At the ωB97M-V//r²SCAN+rVV10 level, the reaction Ru(PhEt)(Et-chd·H)* + H2 → Ru(Et-chd·H)(H2)* + PhEt (with further changes of bonds) on noncrystalline HfO2 having OH at an areal density of 6.7 per nm², plus the surface species produced by O-H* + Ru(PhEt)(Et-chd) → O-Ru(PhEt)(Et-chd·H)* (1.19 nm² surface unit cell) (remark: not checked against measurements; a lower path may exist; one patch of a glass that a learned potential made; the precursor's own reaction is doubtful; the saddle covers only part of the step) shows a ΔE‡ (from the adsorbed state) of 1.41 eV and a transition-state energy relative to the separated reactants of 1.25 eV.

According to optB88-vdW//r²SCAN+rVV10, the reaction [C8H17O3P]H* + HfCp(NMe2)3 → [C8H17O3P]Hf(C5H5)(NMe2)2* + HNMe2 (HfCp(NMe2)3 = (cyclopentadienyl)tris(dimethylamido)hafnium) at a full inhibitor layer of octylphosphonic acid (bound by OctPO3H2 → PC8H18O3* + ½ H2; 5.4 per nm²), less one molecule per cell, on clean Cu(111) surface (1.48 nm² surface unit cell) (remark: not checked against measurements; a structure isn't fully relaxed; the reference layer relaxed to a lower form; the top may be a constrained point on the way into the layer) has a transition-state energy relative to the separated reactants of 3.40 eV.

According to transition-state theory on optB88-vdW//r²SCAN+rVV10, the reaction [C4H7O]* + HfCl4 → Cl* + [C4H7O]HfCl3* at a full inhibitor layer of butanal (bound by butanal → C4H7O* + ½ H2; 5.6 per nm²), less one molecule per cell, on TiN(100) (clean surface) (at a gas pressure of 10 Pa, in a 1.78 nm² simulation cell) (remark: not checked against measurements; from a constrained structure, not a true saddle; in the adsorbed product the ligand only bridges to the surface; the rate leaves out the wait in a deeper state, so may be far too fast; the top may be a constrained point on the way into the layer; the top of the way in, as none of the reaction's own was located; with estimated vibrations) has a lg(k_rev/s⁻¹), T = 250 °C of -2.7.

According to r²SCAN+rVV10, tricarbonyl(trimethylenemethane)ruthenium adsorbed on a full inhibitor layer of p-toluidine (bound by toluidine → C7H8N* + ½ H2; 1.9 per nm²), less one molecule per cell, on clean Ru(0001) surface (1.57 nm² surface unit cell) (remark: not checked against measurements) has a ΔE_ads for the molecularly adsorbed state (negative = stable) of -4.01 eV.

According to transition-state theory on optB88-vdW//r²SCAN+rVV10, the reaction O-H* + Hf(MeCp)2Me(OMe) → O-Hf(MeCp)2Me* + MeOH (Hf(MeCp)2Me(OMe) = methoxo(methyl)bis(methylcyclopentadienyl)hafnium) on dehydrated amorphous SiO2 with 1.4 free OH groups per nm² and strained, exposed Si atoms (at a gas pressure of 10 Pa, in a 1.45 nm² simulation cell) (remark: r2SCAN+rVV10 missed its lab check on sticking probabilities; one patch of a glass that a learned potential made; the slab has a lower form; with estimated vibrations) has a base-10 logarithm of the unimolecular rate constant from the adsorbed state in s⁻¹ at 250 °C of 0.5.

At the transition-state theory on optB88-vdW//r²SCAN+rVV10 level, (cyclopentadienyl)trimethoxohafnium adsorbed on a full inhibitor layer of aniline (bound by aniline → C6H6N* + ½ H2; 2.7 per nm²) on clean W(110) surface (1.48 nm² surface unit cell) (remark: not checked against measurements; with estimated vibrations) shows a kB T² d ln k_des/dT for molecular desorption at 250 °C of 0.92 eV, a base-10 logarithm of the rate constant for desorption of the intact molecule in s⁻¹ at 150 °C of 7.3, a base-10 logarithm of the rate constant for desorption of the intact molecule in s⁻¹ at 250 °C of 9.4 and a base-10 logarithm of the rate constant for desorption of the intact molecule in s⁻¹ at 350 °C of 10.9.